{"compound": "Na (100) [Im-3m] grown on AgInO2 (01-12) [R-3m]", "method": "r²SCAN+rVV10", "remark": "this method failed a lab check: work of separation", "ideal work of separation [J m-2]": 1.17}
{"compound": "Fm-3m TiC(100) on Pnma CaTiO3(001)", "method": "r²SCAN+rVV10", "remark": "this method failed a lab check: work of separation", "ideal work of separation [J m-2]": 1.41}
{"compound": "BeS (110) [F-43m]/SnO2 (110) [P42/mnm] junction", "method": "r²SCAN+rVV10 with HSE06 band edges", "VBO (BeS − SnO2) [eV]": 2.35, "CBO (BeS − SnO2) [eV]": 3.58}
{"compound": "In (101) [I4/mmm] grown on Co2MnSn (111) [Fm-3m]", "method": "r²SCAN+rVV10", "ideal work of separation [J m-2]": 3.27, "smallest cross-interface atomic separation [Å]": 2.57, "work function of In minus that of Co2MnSn [eV]": -0.157}
{"compound": "TlI (010) [Cmcm] grown on LaAlO3 (110) [Pm-3m]", "method": "r²SCAN+rVV10", "ideal work of separation [J m-2]": 0.584, "smallest cross-interface atomic separation [Å]": 2.53, "interface dipole (ID) [eV]": -0.0671}
{"compound": "InBi (001) [P4/nmm]/MgCN2 (01-12) [R-3m] interface", "method": "r²SCAN+rVV10 with HSE06 band edges", "remark": "this method failed a lab check: a barrier's change between two metals on one substrate", "electron injection barrier [eV]": 3.61, "hole injection barrier [eV]": 1.42}
{"compound": "Mg2ZnO3", "space_group": "P-3m1", "method": "HSE06", "calculated minimum direct energy gap [eV]": 5.11}
{"compound": "R-3 MgTiO3(01-12) on P63/mmc WSe2(0001), fit 2", "method": "r²SCAN+rVV10 with HSE06 band edges", "VBO (MgTiO3 − WSe2) [eV]": -2.32, "CBO (MgTiO3 − WSe2) [eV]": 1.53}
{"compound": "InSiTe3 (0001) [P-31m] grown on CaZn2P2 (0001) [P-3m1]", "method": "r²SCAN+rVV10", "ideal work of separation [J m-2]": 0.500, "smallest cross-interface atomic separation [Å]": 2.88, "interface dipole (ID) [eV]": -0.148}
{"compound": "TiMoAl6", "space_group": "P4/mmm", "method": "r2SCAN", "V/N [Å^3/atom]": 15.1}
{"compound": "W5Si3 (101) [I4/mcm] grown on LaCd (111) [Pm-3m]", "method": "r²SCAN+rVV10", "ideal work of separation [J m-2]": 2.82, "smallest cross-interface atomic separation [Å]": 2.82, "work function of W5Si3 minus that of LaCd [eV]": 2.23}
{"compound": "GeO2 (101) [P42/mnm]/GdAlO3 (110) [Pnma] junction, fit 2", "method": "r²SCAN+rVV10 with HSE06 band edges", "remark": "4f levels left out", "VBO (GeO2 − GdAlO3) [eV]": 0.350, "CBO (GeO2 − GdAlO3) [eV]": -2.74}
{"compound": "HfO2 with a Sn3Ta overlayer", "method": "r2SCAN", "remark": "a learned potential made the glass", "Φ_m of the separated electrode [eV]": 4.31, "W_sep (unrelaxed) [J m-2]": 0.597}
{"compound": "I-42d CuInS2(110) on Pnma MoO3(100)", "method": "r²SCAN+rVV10 with HSE06 band edges", "VBO (CuInS2 − MoO3) [eV]": 2.35, "CBO (CuInS2 − MoO3) [eV]": 0.331}
{"compound": "I4/mmm Ba4As2O(001) on P41212 SiO2(001)", "method": "r²SCAN+rVV10 with HSE06 band edges", "VBO (Ba4As2O − SiO2) [eV]": 5.73, "CBO (Ba4As2O − SiO2) [eV]": -0.694}
{"compound": "Fm-3m HgF2(110) on P4mm BaTiO3(100), fit 3", "method": "r²SCAN+rVV10 with HSE06 band edges", "VBO (HgF2 − BaTiO3) [eV]": -0.890, "CBO (HgF2 − BaTiO3) [eV]": -1.69}